{"formula": "Na2YTiS4", "sg": "P2/m", "xc": "r2SCAN meta-GGA", "magnetic moment at the Ti site [μ_B]": 0.82}
{"formula": "Zr2TaB6", "sg": "P6/mmm", "xc": "r2SCAN meta-GGA", "reflectivity for light of wavelength 450 nm [%]": 47, "reflectivity for light of wavelength 550 nm [%]": 46, "reflectivity for light of wavelength 633 nm [%]": 50, "reflectivity for light of wavelength 650 nm [%]": 50}
{"formula": "NbPt2Cu", "sg": "I4/mmm", "xc": "r2SCAN meta-GGA", "calculated VBM–CBM gap [eV]": 0.00}
{"formula": "Sc3Rh4Al", "sg": "R-3m", "xc": "r2SCAN meta-GGA", "mean Sc Bader volume [Å^3]": 9.7, "mean Rh Bader volume [Å^3]": 22.0, "mean Al Bader volume [Å^3]": 8.0}
{"formula": "SrSc2In9", "sg": "P4/mmm", "xc": "r2SCAN meta-GGA", "imaginary part of the interband dielectric function at 0.5 eV": 70, "imaginary part of the interband dielectric function at 0.75 eV": 59, "imaginary part of the interband dielectric function at 1 eV": 52, "imaginary part of the interband dielectric function at 1.25 eV": 48, "imaginary part of the interband dielectric function at 1.5 eV": 40, "imaginary part of the interband dielectric function at 2 eV": 22}
{"formula": "C5H3N3OS", "sg": "C2/c", "xc": "r2SCAN+rVV10 shifted to the HSE06 gap", "threshold energy for direct absorption of 1 per micrometer [eV]": 3.57, "calculated energy difference ΔE (absorption onset minus band gap) [eV]": 0.24, "threshold energy for direct absorption of 10 per micrometer [eV]": 3.70, "direct absorption coefficient at 589 nm [per μm]": 0.00, "ideal PCE at 0.5 μm absorber thickness (direct transitions only) [%]": 0.9}
{"formula": "C16H13Cl3N2O3S", "sg": "P-1", "xc": "r2SCAN+rVV10", "electric field gradient Vzz at S [×10²¹ V/m²]": 16.2, "(Vxx − Vyy)/Vzz at the S site": 0.43, "magnitude of CQ(S) [MHz]": 27.1, "highest NQR transition frequency for S [MHz]": 14.0}
{"formula": "KCr2SnO8", "sg": "P1", "xc": "HSE06 hybrid DFT", "calculated Eg (direct) [eV]": 1.87, "calculated electronic band gap Eg with SOC included [eV]": 1.84}
{"formula": "Th2Ga2Te", "sg": "R-3m", "xc": "r2SCAN+rVV10", "unscreened intraband plasma energy [eV]": 3.19, "lowest unscreened intraband plasma energy over electric-field directions [eV]": 2.15, "lowest plasmon energy [eV]": 14.84, "fraction of incident sunlight absorbed by an opaque specimen [%]": 49, "visible light transmittance of a 10 nm film [%]": 31, "width of the hyperbolic region [eV]": 0.00}
{"formula": "CoGeS", "sg": "P21", "xc": "r2SCAN meta-GGA", "calculated Eg (direct) [eV]": 0.60}
{"formula": "CaIrZn2", "sg": "Cmcm", "xc": "r2SCAN meta-GGA", "first-neighbor distance r(Ir–Zn) [Å]": 2.55, "first-neighbor distance r(Ca–Ir) [Å]": 2.91}
{"formula": "C15H15NSe2", "sg": "P-1", "xc": "r2SCAN+rVV10", "ΔEf [eV atom⁻¹]": 0.01}
{"formula": "Ca2MgPt2Sn3", "sg": "Cm", "case": "119Sn Mössbauer spectrum", "xc": "r2SCAN meta-GGA", "average isomer shift relative to CaSnO3 or SnO2 [mm/s]": 1.83}
{"formula": "Li2La2O2TeSe", "sg": "P4mm", "xc": "r2SCAN meta-GGA", "electric field gradient Vzz at Li [×10²¹ V/m²]": 0.053, "(Vxx − Vyy)/Vzz at the Li site": 0.08, "magnitude of CQ(Li) [MHz]": 0.051, "highest NQR transition frequency for Li [MHz]": 0.026, "electric field gradient Vzz at O [×10²¹ V/m²]": 0.31, "(Vxx − Vyy)/Vzz at the O site": 0.96}
{"formula": "RhRuF6", "sg": "R-3", "xc": "r2SCAN meta-GGA", "basal-plane hole effective mass [m0]": 6.0, "mh* (∥ c) [m0]": 3.4}
{"formula": "ScNiRh4In2", "sg": "P4/mmm", "xc": "r2SCAN meta-GGA", "volume per atom [Å³/atom]": 15.4}